When Ba2 F1 Ni1 O3 in P4/nmm, no. 129 is calculated with r²SCAN+rVV10, the net magnetization is 0.14 μ_B/atom.
We ran hybrid DFT (HSE06) on Au1 La1 Si1 Zn2 in Imm2, no. 44 (uniaxial [100] strain of +2.4%) and found that its computed energy gap is 0.00 eV.
When Ru4 Ti3 Zr1 in C2/m, no. 12 (using the Hf₃ZrRu₄ cell parameters) is calculated with DFT (r2SCAN), the computed energy gap is 0.00 eV.
When Ge1 Ni3 Pd3 Si5 in P4mm, no. 99 (-3.6% [110] uniaxial strain, lateral dimensions fixed) is calculated with HSE12s, the electronic DOS in a window of about ±0.4 eV centered on the Fermi energy is 0.222 states/eV per atom, the energy difference ΔE with respect to the unstrained lattice is 17.58 meV per atom and the applied uniaxial stress (σ > 0 for tension) is -12.66 GPa.
We ran hybrid DFT (HSE06) on Ga2 Mg1 N4 Sn1 in Fmm2, no. 42 and found that its computed energy gap is 2.49 eV.
When Co2 Cu2 Ni3 in C2/m, no. 12 is calculated with DFT-LDA, the electronic DOS in a window of about ±0.2 eV centered on the Fermi energy is 1.073 states/eV per atom, the spin polarization P close to the Fermi level is -66.12 % and the maximum local spin moment is 1.560 μ_B.
We ran hybrid DFT (HSE06) on Ba2GeSe2S2 in P21/m and found that its computed energy gap is 2.84 eV.
When As2 Cs1 O8 Ta1 in C2/m, no. 12 (under biaxial strain of -1% in the (010) plane) is calculated with hybrid DFT (HSE06), the computed energy gap is 4.99 eV.